First-principles data

| Formula | Space group | Case | Functional | Remark | Isotropic ²⁷Al hyperfine coupling a [MHz] | Axial ²⁷Al hyperfine coupling b (A∥ = a + 2b) [MHz] |
|---|---|---|---|---|---|---|
| wurtzite AlN | P63mc | Y on Al's site next to interstitial N, charge 0, spin 1/2, about Cs symmetry, nucleus: Al with 4 N at 1.79 to 1.88 Å, 1.79 Å from the atom with the most spin, mean of 2 alike | DFT-HSE06 | the isotropic part lacks core polarization | 28.9 | 6.58 |